Calculated properties

According to PBEsol, the Zr atom at a Σ9 [1-10] asymmetric tilt boundary with (111)/(-1-15) boundary planes in fcc Cu (one solute per 1.00 nm² of boundary area) (remark: the same calculation in r2SCAN missed its lab check) has a segregation energy from a substitutional site in bulk Cu (negative if bound) (most stable site) of -0.81 eV.